amorphous In-Ga-Zn oxide (In:Ga:Zn = 2:1:2), O atom (bonded to 2 In, 1 Ga and 1 Zn at 1.86 to 2.20 Å), defect-free, quenched sample 5
functional: DFT (r2SCAN)
remark: such values missed their lab check; a learned potential made the glass
quadrupole coupling C_Q of ¹⁷O: -1.59 MHz
field-gradient asymmetry η: 0.86

reaction Ti(N(CH3)2)2Cl2(g) + 3/2 [AlI3]2(g) + 9/2 H2(g) → TiAl(s) + 2 AlCl(g) + HN(CH3)2(g) + CH3NCH2(g) + 9 HI(g)
functional: rev-vdW-DF2
remark: this method missed its lab check, putting depositions too far uphill
electronic reaction energy: 14.57 eV
reaction free energy with each gas at 1 bar (200 °C): 9.77 eV
reaction free energy with each gas at 1 bar (300 °C): 8.88 eV
reaction free energy with each gas at 1 bar (400 °C): 8.00 eV

2×1 Si0.5Ge0.5(001) with an adlayer of hydrogen everywhere but the reacting site, band of the antisymmetric Ge-H stretch of GeH3 bonded to Si (4 modes per cell) at the reacting site after the step Ge2H6(g) → GeH3* + GeH3* (at the two atoms of one dimer (bare Si and bare Si)), 2.5 nm² cell
functional: r²SCAN+rVV10
remark: the product may have lower forms
harmonic wavenumber (intensity-weighted mean): 2138 cm-1
anharmonic wavenumber (Morse estimate): 2061 cm-1
harmonic wavenumber with D in place of H: 1524 cm-1

pristine Al(111), Cl atom (in BCl2; bonded to B) of the adsorbed product of the step BCl3 → BCl2* + Cl*, coverage 0.91 per nm²
functional: r²SCAN+rVV10
remark: the product may have lower forms
bond length Cl-B: 1.80 Å
height above the adsorbate-free surface's top heavy atom: 3.0 Å